Computed values

| compound | case | theory | remark | e²qQ/h of ⁴⁷Ti [MHz] |
|---|---|---|---|---|
| rutile TiO₂ | copper at the titanium position, charge 0, spin 3/2, about C1 symmetry, nucleus: Ti with 6 O at 1.81 to 2.14 Å, 3.06 Å from the atom with the most spin | r2SCAN on HSE06 geometries | not checked against measurements; a lower, rearranged state exists; the sign means little, as η is near 1 | -22.3 |